| Formula | Symmetry | System | Method | Remark | Calculated band gap [eV] | lab value |
|---|---|---|---|---|---|---|
| TaNbW6 | Imm2, orthorhombic | (010) face, d_slab = 9.0 Å | r2SCAN | - | 0.0 | - |
| VCo3Ga2 | P4/mmm, tetragonal | - | HSE03 | - | 0.0 | - |
| BaZnSi | P63/mmc | (11-20) surface, 8.6 Å film | HSE06 | - | 0.4 | - |
| Zr4TiIn5 | P4/mmm, tetragonal | (110) face, d_slab = 4.4 Å | BEEF-vdW | - | 0.0 | - |
| tetragonal CaTiO3 | - | - | PBEsol | - | 2.4 | CaTiO3 (Pnma): band gap 3.4 eV (n-type) |
| AsSe2 | C2, monoclinic | freestanding sheet, thickness 1 layer | HSE06+D3 | - | 2.6 | - |
| V2GaC | P63/mmc | (10-10) surface, 10.0 Å film | r2SCAN | - | 0.0 | - |
| LaBi2Sb2 | Cmcm, orthorhombic | (010) face, d_slab = 13.7 Å | HSE06 | - | 0.0 | - |
| W2SeTe3 | P2_1/m, monoclinic | - | GW (G₀W₀@PBEsol) | - | 1.1 | - |
| Pd2AuZn | - | slab cut parallel to the (110) plane, ca. 9 Å thick, outermost gold exchanged for silver | HSE03 | - | 0.0 | - |
| Ga6PAs5 | C2, monoclinic | - | r²SCAN+SOC | - | 1.0 | - |
| Zn2CdInGa2 | P4mm, tetragonal | - | PBEsol | - | 0.0 | - |
| Cd2HgS3 | Cmc2_1, orthorhombic | (100) face, d_slab = 18.6 Å | N12 | - | 1.2 | - |
| Sc3S2 | R-3c, rhombohedral | (0001) face, d_slab = 11.7 Å | r²SCAN+D3(BJ) | - | 0.0 | - |
| MnAlSi | Pnma, orthorhombic | (010) face, d_slab = 4.5 Å | HSE06 | - | 0.0 | - |
| Cs4RhO4 | I4/m, tetragonal | (100) face, d_slab = 17.2 Å | sX-LDA | not the ground state | 1.2 | - |